DFT results

Crystal	Case	Functional	Remark	Change in the ferromagnetic slab's spin magnetic moment on monolayer formation [μB per molecule]
bare Co(0001) surface	ordered monolayer of the carboxylic acid C12H25NO2 (R-COOH → RCOO* + ½ H2, R = 11-aminoundecyl), 1-molecule cell, 4.76 molecules/nm²	BEEF-vdW on rev-vdW-DF2 geometries	not checked against measurements; uncertain by about 0.2 μB	0.0